Computed values

PBEsol gives a (010)-oriented surface of magnesium cadmium zinc sulfide Mg2CdZnS4 [Cm] (d_slab = 8.0 Å) an ionisation energy of 6.33 eV.
r²SCAN predicts that a neutral vacancy on the silicon sublattice in a sheet of SiTe2 (24-atom simulation cell) has an ionisation energy of 5.13 eV.
LAK gives a (100)-oriented surface of lead tin selenide PbSn4Se5 [C2/m] (d_slab = 6.1 Å) (remark: doubtful: the cells may differ in a second way, such as a distortion that only some of them made, so their differences needn't come from the stated change) an ionisation energy of 4.88 eV.
r²SCAN gives a (10-10)-oriented surface of calcium lanthanum zirconium oxide CaLa2ZrO6 [R-3] (d_slab = 6.9 Å) an ionisation energy of 5.19 eV.
GAM predicts that a (110)-oriented surface of cadmium zinc selenide Cd2ZnSe3 [Cmc21] (d_slab = 4.1 Å) has an ionisation energy of 5.84 eV.
PBEsol gives a (100)-oriented surface of rubidium copper chloride RbCuCl3 [I4/mmm] (d_slab = 13.6 Å) an ionisation energy of 6.21 eV.
r²SCAN predicts that the (110) surface of BaCuBi [I41md] (8.3 Å film) has an ionisation energy of 3.53 eV.
LDA predicts that an isolated sheet of hafnium zirconium selenide Hf4ZrSe10 [C2/m] (2 monolayers) has an ionisation energy of 5.71 eV.
vdW-DF3-opt1 gives a (100) slab of barium zirconium nitride BaZrN2 (thickness: approx. 10 Å) an ionisation energy of 2.94 eV.
MS-PBEl predicts that the (100) HfSeTe surface [F-43m] (d_slab = 9.7 Å) has an ionisation energy of 4.93 eV.
r²SCAN gives a (110) slab of barium indium tantalum oxide BaInTaO5 (thickness ≈ 11 Å, indices referred to the ordered cell, Ca substituted for the outermost Ba) an ionisation energy of 6.62 eV.
vdW-DF3-opt1 predicts that the (11-20) BaGeOsO6 surface [P312] (d_slab = 10.3 Å) has an ionisation energy of 5.52 eV.
r²SCAN gives the (010) Ag2CdGeSeTe3 surface [Cm] (d_slab = 8.8 Å) an ionisation energy of 5.45 eV.
vdW-DF2 predicts that the (100) Tl2ZnSiTe4 surface [I-42m] (d_slab = 12.5 Å) has an ionisation energy of 5.63 eV.
HISS predicts that an isolated sheet of SiSe [Cmc21] (2 monolayers) has an ionisation energy of 5.47 eV.
HISS+SOC gives a (101)-oriented surface of platinum telluride PtTe [P42/mmc] (d_slab = 3.4 Å) an ionisation energy of 5.91 eV.